Calculated properties

When Y4Pd3Au (space group Pmm2) is calculated with r2SCAN meta-GGA, the n(Y 4d) per atom summed over filled states is 1.9, the EF-referenced center of mass of the occupied Y 4d partial DOS is -2.19 eV, the n(Pd 4d) per atom summed over filled states is 9.3, the EF-referenced center of mass of the occupied Pd 4d partial DOS is -3.35 eV, the n(Au 5d) per atom summed over filled states is 9.5 and the EF-referenced center of mass of the occupied Au 5d partial DOS is -5.37 eV.

When Sr2MnUO6 (space group P21/c) is calculated with r2SCAN+U, the n(Mn 3d) per atom summed over filled states is 5.1, the mean energy of the filled manganese 3d states measured from the valence band edge is -2.53 eV, the n(U 6d) per atom summed over filled states is 1.8, the mean energy of the filled uranium 6d states measured from the valence band edge is -4.41 eV, the n(U 5f) per atom summed over filled states is 2.4 and the mean energy of the filled uranium 5f states measured from the valence band edge is -3.01 eV.

We ran r2SCAN+rVV10 on Rb2NaBP2 (space group C2/m) and found that its n(Rb 4p) per atom summed over filled states is 6.0, its mean energy of the filled rubidium 4p states measured from the valence band edge is -11.50 eV, its n(B 2p) per atom summed over filled states is 2.5, its n(P 3p) per atom summed over filled states is 4.2 and its mean energy of the filled phosphorus 3p states measured from the valence band edge is -1.72 eV.

We ran r2SCAN meta-GGA on Ti5Pd5Pt2 (space group C2/m) and found that its n(Ti 3d) per atom summed over filled states is 2.8, its EF-referenced center of mass of the occupied Ti 3d partial DOS is -2.00 eV, its n(Pd 4d) per atom summed over filled states is 9.2, its EF-referenced center of mass of the occupied Pd 4d partial DOS is -3.71 eV, its n(Pt 5d) per atom summed over filled states is 8.9 and its EF-referenced center of mass of the occupied Pt 5d partial DOS is -3.79 eV.

When Tl4SBrF (space group P2_1/m) is calculated with r2SCAN+rVV10, the n(Br 4p) per atom summed over filled states is 5.4, the mean energy of the filled bromine 4p states measured from the valence band edge is -2.44 eV, the n(F 2p) per atom summed over filled states is 5.6 and the mean energy of the filled fluorine 2p states measured from the valence band edge is -4.63 eV.

We ran r2SCAN+rVV10 on C11H8BrN3O3 (space group P2_1) and found that its n(C 2p) per atom summed over filled states is 2.6, its mean energy of the filled carbon 2p states measured from the valence band edge is -5.35 eV, its n(H 1s) per atom summed over filled states is 0.6, its mean energy of the filled hydrogen 1s states measured from the valence band edge is -6.53 eV, its n(O 2p) per atom summed over filled states is 4.3 and its mean energy of the filled oxygen 2p states measured from the valence band edge is -4.70 eV.

We ran r2SCAN meta-GGA on Fe6AlGe (space group Cmmm) and found that its n(Fe 3d) per atom summed over filled states is 6.8, its EF-referenced center of mass of the occupied Fe 3d partial DOS is -2.76 eV, its n(Al 3p) per atom summed over filled states is 2.6, its EF-referenced center of mass of the occupied Al 3p partial DOS is -3.97 eV, its n(Ge 4s) per atom summed over filled states is 1.5 and its EF-referenced center of mass of the occupied Ge 4s partial DOS is -9.92 eV.

When Cu2C5NH4SBr (space group Pc) is calculated with r2SCAN meta-GGA, the n(N 2p) per atom summed over filled states is 3.2, the mean energy of the filled nitrogen 2p states measured from the valence band edge is -5.75 eV, the n(H 1s) per atom summed over filled states is 0.6, the mean energy of the filled hydrogen 1s states measured from the valence band edge is -7.25 eV, the n(Cu 3d) per atom summed over filled states is 9.8 and the mean energy of the filled copper 3d states measured from the valence band edge is -1.65 eV.

We ran r2SCAN meta-GGA on LiYSiO4 (space group P2_1/c) and found that its n(Y 4d) per atom summed over filled states is 1.1, its mean energy of the filled yttrium 4d states measured from the valence band edge is -2.58 eV, its n(Si 3p) per atom summed over filled states is 0.9, its mean energy of the filled silicon 3p states measured from the valence band edge is -3.62 eV, its n(O 2p) per atom summed over filled states is 5.1 and its mean energy of the filled oxygen 2p states measured from the valence band edge is -2.00 eV.

We ran r2SCAN meta-GGA on Ti2Ni2GaSb (space group I-42d) and found that its n(Ti 3d) per atom summed over filled states is 2.9, its mean energy of the filled titanium 3d states measured from the valence band edge is -1.61 eV, its n(Ni 3d) per atom summed over filled states is 8.8, its mean energy of the filled nickel 3d states measured from the valence band edge is -2.26 eV, its n(Ga 4s) per atom summed over filled states is 1.3 and its mean energy of the filled gallium 4s states measured from the valence band edge is -6.41 eV.

We ran r2SCAN meta-GGA on ScCm2TaO7 (space group Imma) and found that its n(Sc 3d) per atom summed over filled states is 1.1, its mean energy of the filled scandium 3d states measured from the valence band edge is -3.13 eV, its per-atom curium 6d orbital population (occupied states) is 1.1, its mean energy of filled Cm 6d states referenced to the top of the valence band is -3.65 eV, its per-atom curium 5f orbital population (occupied states) is 7.1 and its mean energy of filled Cm 5f states referenced to the top of the valence band is -1.30 eV.

We ran r2SCAN+U on K4UNb3O12 (space group Im-3m) and found that its n(K 3p) per atom summed over filled states is 5.9, its mean energy of the filled potassium 3p states measured from the valence band edge is -12.24 eV, its n(U 6d) per atom summed over filled states is 1.6, its mean energy of the filled uranium 6d states measured from the valence band edge is -4.16 eV, its n(U 5f) per atom summed over filled states is 2.6 and its mean energy of the filled uranium 5f states measured from the valence band edge is -1.73 eV.